Simulation summary

1. Hf3TiPt18In2 in I4mm: DFT (PBEsol) average DOS within approximately ±0.4 eV of the Fermi level 0.396 states/eV per atom, ΔE_mix vs. P4/mmm Ti₂Pt₉In and P4/mmm Hf₂Pt₉In 2.887 meV per atom
2. Zr₃Ir₂NiZn₂Ga in Cm: TPSS average DOS within approximately ±0.4 eV of the Fermi level 0.644 states/eV per atom
3. FeCo₃Ga₂ in P-3m1, Mn-on-Fe substitution, with 16.7% manganese: HSE06 hybrid DFT (remark: doubtful: the cell isn't fully relaxed) average DOS within approximately ±0.4 eV of the Fermi level 0.255 states/eV per atom, spin polarization near E_F -14.43 %, net spin magnetic moment per cell 45.27 μ_B, highest spin moment of any atom 3.893 μ_B
4. ZrNiSi in P4/nmm, Pt-on-Ni substitution, substituted fraction x = 1/8: r2SCAN+rVV10 average DOS within approximately ±0.4 eV of the Fermi level 0.551 states/eV per atom
5. RuPt2CuAl2 in P-4m2, neutral Cu vacancy, 24-atom cell: HSE12s average DOS within approximately ±0.4 eV of the Fermi level 0.400 states/eV per atom
6. Hf₄ZnSnN₂ in P-6m2, S-on-N substitution, substituted fraction x = 1/8: r2SCAN meta-GGA average DOS within approximately ±0.4 eV of the Fermi level 0.357 states/eV per atom
7. Si₇C₄Ge₃ in P1, neutral Li interstitial, simulation box of 28 atoms: vdW-DF-cx average DOS within approximately ±0.4 eV of the Fermi level 0.129 states/eV per atom
8. palladium diselenide in Pa-3: DFT-LDA average DOS within approximately ±0.4 eV of the Fermi level 0.570 states/eV per atom